Simulation summary

According to transition-state theory on r2SCAN+rVV10 (no better than guessing on published processes), the initial uptake of tricarbonyl(trimethylenemethane)ruthenium after the inhibitor acetylacetone (enol) (100 Pa; a full layer wherever it stays) on clean (0001) surface of cobalt in comparison with amorphous SiO2 bearing 4.1 OH per square nanometer (P_prec = 10 Pa) (remark: this method missed its lab check on sticking probabilities; first steps on ideal surfaces, not a film's selectivity; one patch of a glass that a learned potential made; the limits are for a further step that takes 1 s or no time; the reference surface relaxed to a lower form; the slab has a lower form; this approach missed its lab check on selectivity; uptake on Co(0001) is rough) has a lower bound on log10(r_uptake on Co(0001) / r_uptake on SiO2) at 250 °C of -10.1, a lower bound on log10(r_uptake on Co(0001) / r_uptake on SiO2) at 350 °C of -9.8, an upper limit of log10(R_Co(0001)/R_SiO2) for uptake at 250 °C of -8.6 and an upper limit of log10(R_Co(0001)/R_SiO2) for uptake at 350 °C of -4.8.